DFT results

crystal, symmetry, case, method, remark, result, measured
C2 Ti1 V1, "P63/mmc, hexagonal", -, GGA-PBEsol, -, formation energy per atom -0.69 eV per atom, -
As1 Ga1 O2 S1, "P4mm, tetragonal", -, HSE06+D3, -, theoretical direct band gap 2.933 eV, -
Ag1 Br2 Cu1, "P-4m2, tetragonal", -, GGA-PBEsol, doubtful: the cell and its end members may not have kept one structure, enthalpy of mixing ΔH_mix from the F-43m end members CuBr and AgBr 5.290 meV per atom, -
Ga2 Se1 Te2, "Cc, monoclinic", -, r2SCAN+D3(BJ)-ATM, -, average electronic part of the relative permittivity 7.975; orientationally averaged refractive index in the long-wavelength limit 2.824, -
N1 Sc1 Zr1, "P-6m2, hexagonal", +0.75% biaxial strain in the (11-20) plane, PET-MAD-S 1.6 (machine-learned potential), without LO-TO splitting, top zone-centre optical mode 540 1/cm, -
Al4 As2 N1 Sb1, "I-4, tetragonal", -, PET-MAD-S 1.6 (machine-learned potential), -, c44 59.80 GPa; Poisson's ratio from the Hill-averaged bulk and shear moduli 0.269; polycrystalline longitudinal sound velocity 5.909 km/s; transverse sound velocity v_t of the polycrystalline aggregate 3.321 km/s; Debye temperature Θ_D from the average sound velocity 404.0 K, -
Cd2 Mg1 S2 Te1, "P3m1, trigonal", at 3 GPa, HISS, -, theoretical direct band gap 1.363 eV, -
yttrium oxysulphide (Y2O2S), "P63/mmc, hexagonal", -, r²SCAN, -, theoretical density 4.864 g/cc; mean nearest-neighbour (NN) spacing 2.384 angstrom; a-axis length 3.780 angstrom; c lattice constant 13.35 angstrom; average Y-site bond length (4 nearest neighbors) 2.268 angstrom, "Y2O2S (hexagonal, P-3m1): density 4.9 g/cm³"
Pb3 S2 Se2 Sn1, "C2/m, monoclinic", -, HSE, doubtful: it includes the strain energy of another functional's geometry, enthalpy of mixing ΔH_mix from the C2/m end members Pb3SnS4 and Pb3SnSe4 8.165 meV per atom, -
KInCl3, R3, -, GW (G₀W₀@HSE06), -, theoretical bandgap energy 4.52 eV, -
Ir4 Sc1 Y1, "F-43m, cubic", -, HSE, without LO-TO splitting, top zone-centre optical mode 235 1/cm, -
In2 Ni2 Te1, "P-6m2, hexagonal", -, PET-OMat-S (machine-learned potential), -, c44 8.53 GPa; Poisson's ratio from the Hill-averaged bulk and shear moduli 0.390; polycrystalline longitudinal sound velocity 3.636 km/s; transverse sound velocity v_t of the polycrystalline aggregate 1.544 km/s; Debye temperature Θ_D from the average sound velocity 189.6 K, -